Calculated properties

Mg2Pd3Sn3 [P63/mcm] was studied in r2SCAN, where its worst-axis resistivity scaling figure of merit ρ_0 × λ equals 16.2 ×10⁻¹⁶ Ω m².
RhPd₂Pt₂ [No. 166] was studied in r2SCAN, where its worst-axis resistivity scaling figure of merit ρ_0 × λ equals 12.4 ×10⁻¹⁶ Ω m² and its transport spin polarisation equals -2 %.